Simulation summary

Formula, Space group, Case, Functional, Remark, Result
Hf2TiTe6, "P-3m1, #164", "neutral vacant Te site (Va_Te) (site 2 of 3), 36-atom cell", r2SCAN+D3(BJ), -, density of states within about 0.4 eV of the Fermi level 0.381 states/eV per atom
Ti3Nb2Al2, R-3m, "neutral Al-on-Ti antisite (next to 4 Al, 6 Nb and 4 Ti), 28-atom cell", LAK, -, density of states within about 0.4 eV of the Fermi level 0.844 states/eV per atom
V2NiSi2, "C2/m, #12", "Cu replacing Ni (Cu_Ni), 1 in 6", DFT-r2SCAN, -, lattice constant a 9.267 Å; lattice constant b 3.551 Å; lattice constant c 8.659 Å; mean distance from the doped site to its 4 nearest neighbours 2.246 Å; change in volume per atom 0.406 %
WIr2Al8, "Immm, #71", "(001) surface, 11.0 Å film", HSEsol+SOC, doubtful: it includes the strain energy of another functional's geometry, surface energy 2.16 J/m2
Pt3Ag5, "P4/mmm, #123", "neutral vacant Ag site (Va_Ag) (site 1 of 3), 32-atom cell, Pt-rich", DFT-r2SCAN, -, defect formation energy 0.71 eV
NaLiTa2S4, P-3m1, "neutral Ta-on-Na antisite, 72-atom cell", DFT-HSE06, -, calculated widest gap near the Fermi level 0.664 eV; calculated gap between filled and empty levels 0.664 eV
Ag2GaS3, "Cc, #9", "(010) surface, 12.0 Å film", r2SCAN+D4, -, surface energy 0.61 J/m2
RhZn2Ga, P63/mmc, "(11-20) surface, 10.4 Å film", DFT-HSE06, -, work function 4.52 eV